Simulation summary

r2SCAN predicts that Nb at the Σ13 (510)[001] STGB in bcc Mo (most stable site, one solute atom per 0.76 nm²) has a minimum Nb-Mo distance from the solute of 2.93 Å, a net Bader charge of the Nb solute of 0.78 e and a V_Voronoi of the Nb solute of 19.4 Å^3.